Computed values

[r2SCAN meta-GGA] In3Co3Ir3HfLu2 (space group Imm2, orthorhombic) (remark: not the ground state): mean separation ⟨d⟩ between hafnium and its 8 closest neighbors = 2.732 Å